Within PBEsol, Al$_{2}$Ga$_{4}$AsP$_{5}$ (space group No. 1) is found to have an onset of strong absorption (10 per μm) of 2.612 eV, a reflectance at 589 nm of 34.55 %, a refractive index at 589 nm of 3.850, an extinction coefficient at 589 nm of 0.081, a refractive index at 193 nm of 1.164 and an extinction coefficient at 193 nm of 2.770.

Within PBE0, Sb2SSe2 (space group C2/m) is found to have an onset of strong absorption (10 per μm) of 1.815 eV, a reflectance at 589 nm of 48.43 %, a refractive index at 589 nm of 5.389, an extinction coefficient at 589 nm of 0.990, a refractive index at 193 nm of 0.699 and an extinction coefficient at 193 nm of 2.177.

Within HSE06, Ba$_{2}$N$_{6}$BrCl (space group No. 6) is found to have an onset of strong absorption (10 per μm) of 5.835 eV, a reflectance at 589 nm of 9.205 %, a refractive index at 589 nm of 1.871, an extinction coefficient at 589 nm of 0.000, a refractive index at 193 nm of 2.776 and an extinction coefficient at 193 nm of 0.976.

chalcopyrite CdGeP$_{2}$ was studied in TASK, where its onset of strong absorption (10 per μm) equals 2.528 eV, its reflectance at 589 nm equals 31.50 %, its refractive index at 589 nm equals 3.555, its extinction coefficient at 589 nm equals 0.095, its refractive index at 193 nm equals 1.970 and its extinction coefficient at 193 nm equals 2.447. Experiment gives it a refractive index of 3.15 (chalcopyrite, at 10600 nm).

Within GW (G0W0@HSE06), ordered CdS$_{0.75}$Te$_{0.25}$ (space group No. 8) is found to have an onset of strong absorption (10 per μm) of 3.388 eV, a reflectance at 589 nm of 18.82 %, a refractive index at 589 nm of 2.530, an extinction coefficient at 589 nm of 0.080, a refractive index at 193 nm of 2.554 and an extinction coefficient at 193 nm of 1.837.

Y$_{2}$Ga$_{4}$ScAlN$_{8}$ (space group No. 38) was studied in HSE06, where its onset of strong absorption (10 per μm) equals 4.242 eV, its reflectance at 589 nm equals 16.62 %, its refractive index at 589 nm equals 2.377, its extinction coefficient at 589 nm equals 0.000, its refractive index at 193 nm equals 2.710 and its extinction coefficient at 193 nm equals 1.541.

Within TPSS, CoAsP (space group P21/c) is found to have an onset of strong absorption (10 per μm) of 1.017 eV, a reflectance at 589 nm of 51.18 %, a refractive index at 589 nm of 5.442, an extinction coefficient at 589 nm of 1.758, a refractive index at 193 nm of 1.515 and an extinction coefficient at 193 nm of 2.648.

A neutral missing O atom (next to 2 In and 1 Ta) in InTaO$_{4}$ (space group No. 109) (cell size N$_{atoms}$ = 24) was studied in PBEsol, where its onset of strong absorption (10 per μm) equals 2.276 eV, its reflectance at 589 nm equals 24.36 %, its refractive index at 589 nm equals 2.947, its extinction coefficient at 589 nm equals 0.071, its refractive index at 193 nm equals 1.652 and its extinction coefficient at 193 nm equals 1.514.

Within r2SCAN, In$_{5}$Sb$_{3}$S$_{3}$ (space group No. 25) is found to have an onset of strong absorption (10 per μm) of 1.879 eV, a reflectance at 589 nm of 32.13 %, a refractive index at 589 nm of 3.461, an extinction coefficient at 589 nm of 0.704, a refractive index at 193 nm of 1.090 and an extinction coefficient at 193 nm of 1.950.

Cd$_{2}$TiO$_{4}$ (space group No. 95) was studied in PBEsol, where its onset of strong absorption (10 per μm) equals 2.797 eV, its reflectance at 589 nm equals 21.30 %, its refractive index at 589 nm equals 2.714, its extinction coefficient at 589 nm equals 0.017, its refractive index at 193 nm equals 1.995 and its extinction coefficient at 193 nm equals 1.136.

BeZn4Te5 (space group Cm) was studied in HSE06, where its onset of strong absorption (10 per μm) equals 3.270 eV, its reflectance at 589 nm equals 23.71 %, its refractive index at 589 nm equals 2.898, its extinction coefficient at 589 nm equals 0.000, its refractive index at 193 nm equals 1.833 and its extinction coefficient at 193 nm equals 2.455.

Within HSE06, Pb$_{2}$MoO$_{5}$ (space group No. 107) is found to have an onset of strong absorption (10 per μm) of 3.480 eV, a reflectance at 589 nm of 15.78 %, a refractive index at 589 nm of 2.318, an extinction coefficient at 589 nm of 0.000, a refractive index at 193 nm of 2.550 and an extinction coefficient at 193 nm of 1.279. In the lab, Pb2MoO5 (C2/m) shows a refractive index of 2.226 (mean index).

Within MGGAC, Ca$_{3}$SeC$_{3}$ (space group No. 187) is found to have an onset of strong absorption (10 per μm) of 2.517 eV, a reflectance at 589 nm of 19.46 %, a refractive index at 589 nm of 2.579, an extinction coefficient at 589 nm of 0.000, a refractive index at 193 nm of 2.331 and an extinction coefficient at 193 nm of 1.113.

Within PBE0, Rh$_{2}$BiPS$_{2}$ (space group No. 4) is found to have an onset of strong absorption (10 per μm) of 2.246 eV, a reflectance at 589 nm of 44.94 %, a refractive index at 589 nm of 5.064, an extinction coefficient at 589 nm of 0.128, a refractive index at 193 nm of 1.974 and an extinction coefficient at 193 nm of 2.538.

MgAlGaGeN$_{4}$ (space group No. 46) was studied in mBJ, where its onset of strong absorption (10 per μm) equals 4.650 eV, its reflectance at 589 nm equals 13.34 %, its refractive index at 589 nm equals 2.151, its extinction coefficient at 589 nm equals 0.022, its refractive index at 193 nm equals 2.632 and its extinction coefficient at 193 nm equals 0.507.

Within GW (G0W0@r2SCAN), Mg$_{3}$BeGe$_{4}$P$_{8}$ (space group No. 5) is found to have an onset of strong absorption (10 per μm) of 2.947 eV, a reflectance at 589 nm of 27.34 %, a refractive index at 589 nm of 3.192, an extinction coefficient at 589 nm of 0.003, a refractive index at 193 nm of 2.153 and an extinction coefficient at 193 nm of 2.641.